Calculated properties

At the transition-state theory on RPBE//r2SCAN+rVV10 level, the reaction Sb(CH3)3(g) → Sb(CH3)2* + CH3* (dissociative adsorption) at the two atoms of one dimer (bare As and bare As) on clean GaAs(001)-β2(2×4) (the dimer is a top one, 2.55 nm² cell) (remark: r2SCAN+rVV10 missed its lab check on barriers; a higher saddle may lie on the way) shows a log10 of the gas-surface reaction rate in s⁻¹ per free site at a reactant gas pressure of 1 Torr and 400 °C of -18.8, a log10 of the gas-surface reaction rate in s⁻¹ per free site at a reactant gas pressure of 1 Torr and 550 °C of -15.1 and a log10 of the gas-surface reaction rate in s⁻¹ per free site at a reactant gas pressure of 1 Torr and 700 °C of -12.5.

At the DD-PBE0 on HSE06 geometries level, a Zn-on-Ga antisite paired with a Li-for-Zn substitution in monoclinic IGZO (#10) (Ga and Zn ordered in rows, charge +1, spin 3/2, about C1 symmetry, nucleus: O with 1 Ga at 1.91 Å, 1 Li at 1.97 Å and 1 Zn at 2.03 Å, with the most spin) shows a ¹⁷O hyperfine coupling (Axx + Ayy + Azz)/3 of -16.5 MHz, a ¹⁷O dipolar hyperfine coupling T (A∥ = a_iso + 2T) of -42.1 MHz, a ¹⁷O quadrupolar coupling constant CQ of -13.7 MHz and a site spin magnetisation (Voronoi-cell integration) of 0.836 electrons.

At the DFT (r2SCAN) level, a Hf-for-Si substitution paired with an As-for-Si substitution in quartz (silica) (#154) (in its lowest form at each charge) (remark: not checked against measurements) shows a lowest diagonal component of the elastic dipole tensor in its principal axes, for charge state +1 and a Fermi level at the valence band edge (positive if it swells the crystal) of -1.7 eV, an intermediate principal value of the elastic dipole tensor (positive = expansive) for charge state +1, Fermi level at the VBM of 4.8 eV and a largest principal value of the elastic dipole tensor in charge state +1 with the Fermi level at the VBM (positive for lattice expansion) of 9.3 eV.

According to r2SCAN+rVV10, the reaction La-O + CH3OH → La-OCH3 + H-O of one molecule with one La-O bond in LaAlO3 with an amorphous structure (at one 2.37 Å bond picked for a low product, with the attacked La bonded to 6 O, and the leaving O to 4 La at angles of 96°, 115° and 138° to the bond) (remark: a learned potential made the glass) has a computed supercell bandgap at the Γ point prior to insertion of the molecule of 4.15 eV.

According to rev-vdW-DF2, NH2 on rhodium(111) with a Me-amd precoverage of 2.5 per nm² (1.57 nm² cell, Me-amd: N,N'-dimethylacetamidinate) (remark: this method missed its lab check on clean surfaces) has a formation energy relative to NH3(g) and H2(g) of -0.34 eV.

According to HISS, an O interstitial paired with H in an interstitial position in monoclinic hafnium oxide (#14) (net spin 1 μB at charge -2 and 0 μB at charge -3, in a metastable form at charge -2) (remark: one charge is never the lowest (negative U); the pair isn't bound at some charges; this method missed its lab check) has a trap level Et − Ev (-2/-3) of 3.41 eV and a trap depth Ec − Et (-2/-3) of 3.17 eV.

At the DD-r2SCAN level, H in an interstitial position paired with a N-for-C substitution in 4H-silicon carbide (in its lowest form at each charge) (remark: the pair may not be bound; not checked against measurements) shows a trap level Et − Ev (+2/0) of 1.29 eV, a pressure coefficient of ε(+2/0) − EV of 0 meV/GPa and a rate of change with pressure of EC − ET for the (+2/0) level of 3 meV/GPa.

At the DFT (PBEsol) level, a single W adatom on two layers of pseudomorphic Ag on Ru(0001) (remark: not checked against measurements; the adatom is metastable, as it's lower once it enters or rearranges the surface; it may sink or react before it hops; the adatom is partly embedded, or the surface buckles under it; the added element's arrangement is assumed) shows an activation energy for adatom hopping along the easiest direction of 0.084 eV.

According to PBE0-D3(BJ)/SMD//B3LYP-D4 with no outer waters, the complexation of aqueous Ru(OH)4(H2O)2 by C4H6O6 to form Ru(C4H3O6)(OH)(H2O)2 plus 3 H2O (ligand, in any protonation state: L-tartrate) (remark: not checked against measurements, and ωB97M-V/SMD's mean absolute error on binding constants is 9.3 log units) has a log K at 25 °C of 13.9.

According to PBEsol on HSE06 geometries, an Y-for-Zr substitution paired with a F-for-O substitution in tetragonal zirconium silicate (#141) (charge +1, spin 1/2, about C1 symmetry, nucleus: Zr with 8 O at 2.07 to 2.31 Å, 2.2 Å from the atom with the most spin) (remark: the isotropic part is numerically unsure by about 3 MHz; the isotropic part lacks core polarization) has an isotropic hyperfine parameter a for zirconium-91 of 5.51 MHz.

At the RPBE ΔSCF on r2SCAN+rVV10 geometries level, an Al atom (bonded to C and 2 Cl, and to O of the surface) of intact adsorbed AlMeCl2 on 0.25 ML O(fcc)/Ir(111)-(2×2) (coverage 0.98 per nm²) (remark: not checked against measurements; at best metastable, as a reacted form is lower) shows a core-level Al 2p3/2 binding-energy shift (relative to Al bonded to C and 2 Cl in gaseous AlMeCl2, after adding the adsorbate-free surface's work function) of -2.46 eV.

According to DFT (r2SCAN), cubic zinc telluride (#216) (in shear on (111) along [-1-12], other stresses relaxed) has a small-strain shear modulus of 20 GPa.